First-principles data

| compound | symmetry | method | result |
|---|---|---|---|
| NiCeSi2 | #63 | r²SCAN | max. atomic moment 0.64 μB; saturation magnetization 0.00 T; Fermi-level spin polarization magnitude 0.0 %; energy of the lowest non-ferromagnetic order relative to the ferromagnetic state -14 meV per magnetic atom |
| TiFeSb | F-43m | r²SCAN | max. atomic moment 2.04 μB; saturation magnetization 0.21 T; Fermi-level spin polarization magnitude 84 % |